Computed values

Compound  Space group  System  Theory  Remark  Result
Ni2Si  Pnma  added Zn atom, having taken the site of one Si, which it pushed off  DFT (r2SCAN)  -  net Bader charge of zinc 0.34 e; Zn site moment, m(Zn) 0 μB; relaxation volume 20.0 Å^3; shortest Zn-Ni interatomic distance 2.35 Å; shortest Zn-Si interatomic distance 2.53 Å
hydroxylated (0001) surface of wurtzite ZnO with 5.6 bridging OH groups per nm²  -  surface Zn atom (bonded to 5 O; 1.2 Å below the adsorbate-free surface's top heavy atom; one of 2 alike) beside the adsorbed product of the step O-H* + O-InMe2* → (O)2InMe* + CH4 (earlier: InMe3 binds at O-H and loses Me as CH4), coverage 0.92 per nm²  r2SCAN on r2SCAN+rVV10 geometries  the slab has an unscreened polarization field; the product may have lower forms  Bader effective charge of zinc in the ground state 1.30 e; Bader charge on core-ionised Zn, counting the hole's positive charge 1.88 e; peak-to-peak variation of the initial-state zinc 2p3/2 shift among like atoms 0.12 eV